FeNiSb (F-43m): calculated and measured properties

### Net moment
| source | value | notes |
|---|---|---|
| r²SCAN | 0 μB/atom | calculated |
| expt. | 0.787 μB | saturation moment per atom, C1_b half-Heusler |